compound & space group & system & method & result \\
\hline
SiGe(001) & C2/m & H-capped slab of thickness 13.4 Å & AM05 & calculated E_g (direct) 1.187 eV \\
Si2Ge2H & - & sheet & HSE06@PBE & calculated band-gap energy 1.29 eV \\